Simulation summary

ordered Mg0.75Cd0.25Te in P-43m, interstitial C atom (C_{i}), chemically ordered alloy / DD-RSH-CAM (remark: a lower state may be missing; this method missed its lab check on levels) / ZPL energy for electron capture by the +1 charge state: 2.12 eV / E_rel (e⁻ capture at q = +1): 1.80 eV
cubic O3SrTi, substitutional Mn impurity at the Sr site (MnSr) / r2SCAN with HSE06 band edges (remark: this method missed its lab check on levels) / ZPL energy for electron capture by the +2 charge state: 1.91 eV / E_rel (e⁻ capture at q = +2): 1.26 eV / average phonon energy ⟨ħω⟩ for electron trapping at a defect of charge +2: 75 meV / lower bound to the Huang-Rhys S factor for electron capture at a centre in charge state +2: 16.7 / classical nonradiative multiphonon (NMP) barrier for electron capture in charge state +2: 0.08 eV
rhombohedral perovskite AlLaO3, substitutional Ru impurity at the La site (RuLa) / DD-RSH-CAM / ZPL energy for hole capture by the -1 charge state: 3.36 eV / lattice relaxation energy for hole capture by the -1 charge state: 1.05 eV / mean phonon energy Eph for capture of a hole by the -1 charge state: 71 meV / Huang–Rhys factor (lower bound) for hole capture in the -1 charge state: 14.9 / classical barrier ΔEb for non-radiative hole capture in the -1 charge state: 1.27 eV / vertical emission energy for radiative hole capture by the -1 state: 2.31 eV
ordered In0.25Al0.75P in P-43m, substitutional Bi impurity at the In site (BiIn), chemically ordered alloy / hybrid DFT (HSE06) / ZPL energy for hole capture by the 0 charge state: 1.25 eV / lattice relaxation energy for hole capture by the 0 charge state: 0.16 eV / mean phonon energy Eph for capture of a hole by the 0 charge state: 43 meV / Huang–Rhys factor (lower bound) for hole capture in the 0 charge state: 3.8 / classical barrier ΔEb for non-radiative hole capture in the 0 charge state: 1.82 eV / vertical emission energy for radiative hole capture by the 0 state: 1.09 eV
ordered In0.25Al0.75As in P-43m, substitutional Ca impurity at the Al site (CaAl), chemically ordered alloy / DD-RSH-CAM (remark: not converged with the cell's size; this method missed its lab check on levels) / ZPL energy for electron capture by the 0 charge state: 1.94 eV / E_rel (e⁻ capture at q = 0): 0.25 eV / average phonon energy ⟨ħω⟩ for electron trapping at a defect of charge 0: 25 meV / lower bound to the Huang-Rhys S factor for electron capture at a centre in charge state 0: 10.2 / classical nonradiative multiphonon (NMP) barrier for electron capture in charge state 0: 2.84 eV / peak emission energy Eem for electron capture at charge 0 (if radiative): 1.69 eV
HfO4Si in I4_1/amd, substitutional Ni impurity at the Hf site (NiHf) / hybrid DFT (HSE06) (remark: this method missed its lab check on levels) / ZPL energy for electron capture by the -1 charge state: 5.62 eV / E_rel (e⁻ capture at q = -1): 1.09 eV / average phonon energy ⟨ħω⟩ for electron trapping at a defect of charge -1: 74 meV / lower bound to the Huang-Rhys S factor for electron capture at a centre in charge state -1: 14.7 / classical nonradiative multiphonon (NMP) barrier for electron capture in charge state -1: 4.71 eV / peak emission energy Eem for electron capture at charge -1 (if radiative): 4.53 eV
ordered In0.5Al0.5P in P-4m2, interstitial As atom (As_{i}) / DD-RSH-CAM (remark: a lower state may be missing; this method missed its lab check on levels) / ZPL energy for hole capture by the 0 charge state: 1.23 eV / lattice relaxation energy for hole capture by the 0 charge state: 0.92 eV
anosovite-type N5Ta3, substitutional Pt impurity at the Ta site (PtTa), 8f Wyckoff site, 6 N neighbours, mean distance 2.09 Å / r2SCAN with HSE06 band edges / ZPL energy for hole capture by the +2 charge state: 1.41 eV / lattice relaxation energy for hole capture by the +2 charge state: 0.77 eV / mean phonon energy Eph for capture of a hole by the +2 charge state: 97 meV / classical barrier ΔEb for non-radiative hole capture in the +2 charge state: 0.13 eV
cubic La2O3 in Ia-3, Pb on La's site, on the 8a site with 6 O neighbours at a mean 2.45 Å / r2SCAN with HSE06 band edges (remark: this method missed its lab check on levels) / ZPL energy for electron capture by the +1 charge state: 2.63 eV / E_rel (e⁻ capture at q = +1): 1.26 eV / average phonon energy ⟨ħω⟩ for electron trapping at a defect of charge +1: 52 meV / lower bound to the Huang-Rhys S factor for electron capture at a centre in charge state +1: 24.3 / classical nonradiative multiphonon (NMP) barrier for electron capture in charge state +1: 0.38 eV / full width at half maximum of the emission band at 300 K for electron capture at charge +1: 0.69 eV
stibnite Sb2S3 in Pnma, Pd on Sb's site, on the 4c site with 5 S neighbours at a mean 2.70 Å / DD-RSH-CAM / ZPL energy for electron capture by the 0 charge state: 1.26 eV / E_rel (e⁻ capture at q = 0): 0.68 eV / average phonon energy ⟨ħω⟩ for electron trapping at a defect of charge 0: 24 meV / lower bound to the Huang-Rhys S factor for electron capture at a centre in charge state 0: 28.6 / classical nonradiative multiphonon (NMP) barrier for electron capture in charge state 0: 0.12 eV / peak emission energy Eem for electron capture at charge 0 (if radiative): 0.58 eV
TeZn, interstitial Pd atom (Pd_{i}) / DD-RSH-CAM (remark: a lower state may be missing; this method missed its lab check on levels) / ZPL energy for electron capture by the +1 charge state: 2.37 eV / E_rel (e⁻ capture at q = +1): 0.38 eV / average phonon energy ⟨ħω⟩ for electron trapping at a defect of charge +1: 13 meV / classical nonradiative multiphonon (NMP) barrier for electron capture in charge state +1: 2.64 eV / peak emission energy Eem for electron capture at charge +1 (if radiative): 1.99 eV / full width at half maximum of the emission band at 300 K for electron capture at charge +1: 0.33 eV
trigonal FOY, substitutional K impurity at the Y site (KY) / DD-RSH-CAM / ZPL energy for electron capture by the -1 charge state: 5.45 eV / E_rel (e⁻ capture at q = -1): 1.69 eV / average phonon energy ⟨ħω⟩ for electron trapping at a defect of charge -1: 43 meV / lower bound to the Huang-Rhys S factor for electron capture at a centre in charge state -1: 39.3 / classical nonradiative multiphonon (NMP) barrier for electron capture in charge state -1: 2.09 eV / peak emission energy Eem for electron capture at charge -1 (if radiative): 3.76 eV